First-principles data

ZnAu2SiS4 (Pmn21, orthorhombic); r²SCAN0; calculated direct band gap: 3.564 eV